Computed values

The initial uptake of Mo(C6H6)2 after the inhibitor (dimethylamino)trimethylsilane (100 Pa; a full layer wherever it stays) on bare TiN(100) versus amorphous SiO$_{2}$ with 4.1 OH per nm² (precursor pressure of 10 Pa) was studied in transition-state theory on r²SCAN+rVV10 (no better than guessing on published processes) (remark: this method missed its lab check on sticking probabilities; first steps on ideal surfaces, not a film's selectivity; one patch of a glass that a learned potential made; the limits are for a further step that takes 1 s or no time; the slab has a lower form; this approach missed its lab check on selectivity; uptake on SiO2 is rough), where its lower limit of the base-10 logarithm of the rate of uptake on TiN(100) relative to that on SiO$_{2}$ at 150 °C equals 30.4, its lower limit of the base-10 logarithm of the rate of uptake on TiN(100) relative to that on SiO$_{2}$ at 250 °C equals 24.7, its upper limit of the base-10 logarithm of the uptake rate on TiN(100) relative to SiO$_{2}$ at 150 °C equals 31.5 and its upper limit of the base-10 logarithm of the uptake rate on TiN(100) relative to SiO$_{2}$ at 250 °C equals 28.2.